Simulation summary

monoclinic ZrO2 (P21/c), Er on Zr's site; DD-RSH-CAM (remark: this charge state isn't settled); distance from the Er atom to its nearest neighbour, O (charge +3): 2.12 Å; displacement of the Er atom from the lattice site (charge +3): 0.51 Å; distance from the Er atom to its nearest neighbour, O (charge +2): 2.18 Å; displacement of the Er atom from the lattice site (charge +2): 0.17 Å; distance from the Er atom to its nearest neighbour, O (charge +1): 2.18 Å; displacement of the Er atom from the lattice site (charge +1): 0.21 Å
ZnInGaO4 (R3m), Er on Ga's site; DD-RSH-CAM (remark: this charge state isn't settled); distance from the Er atom to its nearest neighbour, O (charge +2): 2.04 Å; displacement of the Er atom from the lattice site (charge +2): 0.46 Å; distance from the Er atom to its nearest neighbour, O (charge +1): 2.09 Å; displacement of the Er atom from the lattice site (charge +1): 0.05 Å; distance from the Er atom to its nearest neighbour, O (charge 0): 2.11 Å; displacement of the Er atom from the lattice site (charge 0): 0.04 Å
sapphire (Al2O3), erbium at the aluminum position (Er_Al); DD-RSH-CAM; distance from the Er atom to its nearest neighbour, O (charge +2): 2.01 Å; displacement of the Er atom from the lattice site (charge +2): 0.49 Å; distance from the Er atom to its nearest neighbour, O (charge +1): 2.07 Å; displacement of the Er atom from the lattice site (charge +1): 0.34 Å; distance from the Er atom to its nearest neighbour, O (charge 0): 2.06 Å; displacement of the Er atom from the lattice site (charge 0): 0.30 Å
B-Ta2O5, erbium at the tantalum position (Er_Ta); HSE06; distance from the Er atom to its nearest neighbour, O (charge 0): 2.08 Å; displacement of the Er atom from the lattice site (charge 0): 0.34 Å; distance from the Er atom to its nearest neighbour, O (charge -2): 2.09 Å; displacement of the Er atom from the lattice site (charge -2): 0.09 Å
Y3Al5O12 garnet, erbium at the yttrium position (Er_Y); r2SCAN (remark: this charge state isn't settled); distance from the Er atom to its nearest neighbour, O (charge +1): 2.28 Å; displacement of the Er atom from the lattice site (charge +1): 0.14 Å
wurtzite ZnO, erbium at the zinc position (Er_Zn); HSE06; distance from the Er atom to its nearest neighbour, O (charge +1): 2.11 Å; displacement of the Er atom from the lattice site (charge +1): 0.05 Å
tetragonal rutile SnO2, Sn-site Er; HSE06; distance from the Er atom to its nearest neighbour, O (charge +1): 2.08 Å; displacement of the Er atom from the lattice site (charge +1): 0.42 Å; distance from the Er atom to its nearest neighbour, O (charge 0): 2.13 Å; displacement of the Er atom from the lattice site (charge 0): 0.16 Å; distance from the Er atom to its nearest neighbour, O (charge -1): 2.19 Å; displacement of the Er atom from the lattice site (charge -1): 0.00 Å